Computed values

LAK ΔSCF on r²SCAN geometries gives a Ga atom (with a share of the trapped electrons; neighbours O at 1.88, 1.90 and 1.94 Å; nearest metal Ga at 2.37 Å; 1.02 Å from the defect) at an O vacancy with one H 3.0 Å away (charge -1; as H on metal; the missing O was bonded to 3 Ga; the metals nearest to the vacant site are Ga at 1.0 Å, Ga at 1.8 Å, Ga at 2.5 Å, Ga at 3.0 Å and Ga at 3.2 Å) in amorphous Ga2O3 (remark: not checked against measurements; a learned potential made the glass; metals trap two of the electrons; includes a lasting rearrangement of the glass; without the cell's charged background, about 0.2 eV higher per unit of positive charge) a Ga 2p core-level binding energy shift relative to the Ga average in the defect-free film of -0.52 eV.

LAK ΔSCF on r²SCAN geometries predicts that the metal atom (of those within 4 Å) whose 1s level changes most at an O vacancy (charge +2) in amorphous In-Ga-Zn oxide (In:Ga:Zn = 2:1:2) (remark: not checked against measurements; a learned potential made the glass; without the cell's charged background, about 0.2 eV higher per unit of positive charge; some sites include a lasting rearrangement of the glass) has a Ga 2p XPS binding-energy shift from the element's average in the defect-free film (mean over 4 Ga-occupied sites) of 0.48 eV, a ΔEB(Ga 2p) relative to the Ga average in the defect-free film (minimum of 4 Ga sites) of 0.26 eV, a Ga 2p chemical shift with respect to the average Ga 2p binding energy in the defect-free film, highest of 4 sites where that atom is gallium of 0.69 eV, an In 3d XPS binding-energy shift from the element's average in the defect-free film (mean over 15 In-occupied sites) of 0.56 eV, a ΔEB(In 3d) relative to the In average in the defect-free film (minimum of 15 In sites) of 0.13 eV and an In 3d chemical shift with respect to the average In 3d binding energy in the defect-free film, highest of 15 sites where that atom is indium of 1.03 eV.

r²SCAN ΔSCF on HSE06 geometries gives a Ga atom (bonded to 3 N at 1.97 to 2.08 Å and 1 Ga at 2.67 Å; 1.8 Å from the defect's centre; 3.5 Å into the GaN from the interface at the Ga face (0001) of GaN) at an N vacancy (charge -1; 4.2 Å into the GaN from the interface at the Ga face (0001) of GaN) in a stack of commensurately strained Al0.25Ga0.75N on (0001) GaN (remark: atoms' shifts narrowly missed their lab check; one small model of the interface; the alloy is an ordered stand-in) a Ga 2p core-level shift relative to the mean binding energy inside defect-free GaN of -0.82 eV.

HSE06 ΔSCF on r²SCAN geometries gives a Ga atom (neighbours O at 1.87, 1.89 and 1.92 Å; H at 1.68 and 1.79 Å; nearest metal Ga at 3.15 Å; 1.59 Å from the defect) at an O vacancy holding two H (charge 0; as two H on metals; the missing O was bonded to 2 In and 2 Ga; nearest metals Ga at 1.6 Å, Ga at 1.9 Å, In at 2.9 Å, In at 3.4 Å and In at 3.5 Å) in amorphous oxide with a metal composition of In:Ga:Zn = 3:2:1 (remark: not checked against measurements; a learned potential made the glass; includes a lasting rearrangement of the glass) a Ga 2p core-level binding energy shift relative to the Ga average in the defect-free film of 0.25 eV.

HSE06 ΔSCF on r²SCAN geometries gives a Ga atom (neighbours O at 1.84, 1.92 and 2.02 Å; H at 1.58 Å; nearest metal Ga at 2.89 Å; 1.58 Å from the defect) at an O vacancy holding one H (charge -1; as H on metal; the missing O was bonded to 3 Ga; nearest metals Ga at 2.0 Å, Ga at 2.2 Å, Ga at 2.2 Å, Ga at 3.4 Å and In at 3.5 Å) in amorphous ternary oxide containing indium and gallium in a mole ratio of 1 to 5 (remark: not checked against measurements; a learned potential made the glass; it may ionize in a larger cell; metals trap two of the electrons, and in HSE06 such forms are almost never as stable as charge +1; without the cell's charged background, about 0.2 eV higher per unit of positive charge) a Ga 2p core-level binding energy shift relative to the Ga average in the defect-free film of -0.06 eV.

HSE06 ΔSCF predicts that a Ga atom (bonded to 3 N at 1.85 to 1.87 Å; 0.0 Å from the defect's centre; 1.1 Å into the GaN from the interface at the Ga face (0001) of GaN) at a Ga dangling bond (backed by three N) (charge +1; 1.1 Å into the GaN from the interface at the Ga face (0001) of GaN) in a stack of GaN with SiO2 films on its polar faces (remark: atoms' shifts narrowly missed their lab check; one small model of the interface) has a Ga 2p core-level shift relative to the mean binding energy inside defect-free GaN of 1.37 eV.

r²SCAN ΔSCF predicts that a Ga atom (with a share of the trapped electrons; neighbours O at 1.89, 1.91 and 2.04 Å; nearest metal Zn at 2.62 Å; 1.51 Å from the defect) at an O vacancy (charge 0; the missing O was bonded to 2 Ga and 1 Zn; nearest metals Ga at 1.5 Å, Zn at 1.8 Å, In at 2.5 Å, Ga at 3.0 Å and Zn at 3.2 Å) in amorphous oxide with a metal composition of In:Ga:Zn = 2:3:1 (remark: not checked against measurements; a learned potential made the glass) has a Ga 2p core-level binding energy shift relative to the Ga average in the defect-free film of -0.72 eV.

HSE06 ΔSCF on r²SCAN geometries gives a metal with a share of the trapped electrons at an O vacancy (charge 0) in amorphous oxide with a metal composition of In:Ga:Zn = 1:4:1 (remark: not checked against measurements; a learned potential made the glass; some sites include a lasting rearrangement of the glass) a Ga 2p XPS binding-energy shift from the element's average in the defect-free film (mean over 44 Ga-occupied sites) of -0.39 eV, a ΔEB(Ga 2p) relative to the Ga average in the defect-free film (minimum of 44 Ga sites) of -0.99 eV, a Ga 2p chemical shift with respect to the average Ga 2p binding energy in the defect-free film, highest of 44 sites where that atom is gallium of 0.15 eV, a 1σ scatter in ΔEB(Ga 2p) over 44 sites where the atom is Ga of 0.28 eV, an average Ga 2p binding energy shift of the 34 Ga atoms coordinated by 3 O, with respect to the Ga average in the defect-free film of -0.36 eV and an average Ga 2p binding energy shift of the 10 Ga atoms coordinated by 4 O, with respect to the Ga average in the defect-free film of -0.49 eV.